Calculated properties

According to PBEsol, AlZnPd4Zr2 (#164) has a density of states within about 0.2 eV of the Fermi energy of 0.640 states/eV per atom, a GH of 49.63 GPa, a modulus of elasticity (Hill average) of 134.9 GPa, a C11 of 234.1 GPa, a C12 of 135.5 GPa and a C13 of 110.3 GPa. According to SCAN+rVV10, Sc3Pt2 (P-3m1) has a density of states within about 0.2 eV of the Fermi energy of 0.498 states/eV per atom. At the PBEsol level, LaRhPdSi2 (I-4m2) shows a density of states within about 0.2 eV of the Fermi energy of 0.767 states/eV per atom, a GH of 56.43 GPa, a modulus of elasticity (Hill average) of 148.5 GPa, a C11 of 191.4 GPa, a C12 of 77.73 GPa and a C13 of 118.9 GPa. According to HSE06, a (110) slab of Al4NiIrRu4 (#99) (4.1 Å film) has a density of states within about 0.2 eV of the Fermi energy of 0.573 states/eV per atom. According to rMS-RPBEl, a (101) film of CrAl4 (about 12 Å thick ({215} on the underlying tetragonal axes)) has a density of states within about 0.2 eV of the Fermi energy of 0.456 states/eV per atom, an electron spin polarization in an energy window around EF of -18.81 % and a maximum spin magnetic moment on a single atom of 2.773 μB. At the r2SCAN level, a (10-10) slab of ZnRuLa (#189) (18.0 Å film) shows a density of states within about 0.2 eV of the Fermi energy of 0.470 states/eV per atom. At the r2SCAN level, the (11-20) surface of PtAgCu2 (R-3m) (5.4 Å film) (remark: doubtful) shows a density of states within about 0.2 eV of the Fermi energy of 0.407 states/eV per atom. According to rev-vdW-DF2, a (010) slab of TiAs2-type hafnium diantimonide (11.2 Å film) (remark: doubtful) has a density of states within about 0.2 eV of the Fermi energy of 0.443 states/eV per atom. At the r2SCAN+SOC level, the (101) surface of Ta2VMo3 (P4/mmm) (6.0 Å film) shows a density of states within about 0.2 eV of the Fermi energy of 1.004 states/eV per atom. According to PBEsol, a (10-10) slab of Zn4Sc2YMg (#166) (6.8 Å film) has a density of states within about 0.2 eV of the Fermi energy of 0.884 states/eV per atom. At the r2SCAN+rVV10 level, a (110) slab of SnNiPdTi (#216) (4.4 Å film) shows a density of states within about 0.2 eV of the Fermi energy of 0.893 states/eV per atom. At the HSE06 level, a (100) slab of MoZr2N3 (#12) (17.1 Å film) shows a density of states within about 0.2 eV of the Fermi energy of 0.282 states/eV per atom. According to rev-vdW-DF2, a (001) slab of Sn2RhLa (#63) (6.9 Å film) has a density of states within about 0.2 eV of the Fermi energy of 0.761 states/eV per atom. At the LDA level, SnGe3 (Imm2) shows a density of states within about 0.2 eV of the Fermi energy of 0.065 states/eV per atom. According to HSE06, a (010) slab of CrCu2Na2Te4 (#12) (7.9 Å film) has a density of states within about 0.2 eV of the Fermi energy of 0.125 states/eV per atom, an electron spin polarization in an energy window around EF of 98.25 % and a maximum spin magnetic moment on a single atom of 3.694 μB. At the HSE06 level, a (010) slab of Ga2BaGe2 (#63) (10.7 Å film) shows a density of states within about 0.2 eV of the Fermi energy of 0.282 states/eV per atom.